First-principles data

Fe5Co6Ir (Cmmm, no. 65)
functional: DFT-r2SCAN
mean Bader charge (Fe): 0.32 e
mean Bader charge (Co): -0.10 e
mean Bader charge (Ir): -1.00 e

Rb3MoF6 (P2_1/c, no. 14)
functional: r2SCAN+U
field gradient Vzz (Mo): 0.55 ×10²¹ V/m²
field gradient's asymmetry (Mo): 0.34
quadrupole coupling size (Mo): 0.291 MHz
highest NQR line (Mo): 0.085 MHz

V3Cr3Si2 (R32)
functional: DFT-r2SCAN
shear modulus: 151 GPa
Young's modulus: 375 GPa
Poisson ratio: 0.24
density: 6.35 g/cm³
hydrostatic bulk modulus: 239 GPa
universal anisotropy index: 0.05

Ba2TiMoO6 (I4/mmm, no. 139)
functional: r2SCAN+U
mean Bader charge (Ba): 1.58 e
mean Bader charge (Ti): 2.35 e
mean Bader charge (Mo): 2.33 e
mean Bader charge (O): -1.31 e